At the r2SCAN level, the (110) surface of Ca3Cr2Si3O12 [Ia-3d] shows an IP of 4.7 eV.
At the HSE06, on the structure from r2SCAN+rVV10 level, PtSnSe [P213] shows a high-frequency dielectric constant (HSE06) of 19.73.
At the Boltzmann equation in r2SCAN+rVV10 level, Al3SnGeSb3 [No. 160] (temperature: 300) shows an average lattice thermal conductivity at 300 K (r2SCAN+rVV10) of 34.9 W/m·K, a lattice thermal conductivity along the least conductive direction at 300 K (BTE, r2SCAN) of 25.67 W/m·K, a lattice thermal conductivity anisotropy ratio κ_max/κ_min at 300 K (BTE, r2SCAN) of 1.54, an average phonon broadening relative to mode frequency at 300 K from the BTE with the r2SCAN functional of 0.31 % and a wave-like tunneling fraction of the lattice thermal conductivity at 300 K from the Boltzmann transport equation with r2SCAN of 0.67 %.
At the r2SCAN level, CaTc2Ge2 (calcium technetium germanide) [No. 12] (non-spin-polarized) shows a density of 6.93 g cm⁻³, a cohesive energy (E_coh) of 4.82 eV atom⁻¹ and a N(EF) of 0.576 per eV per atom.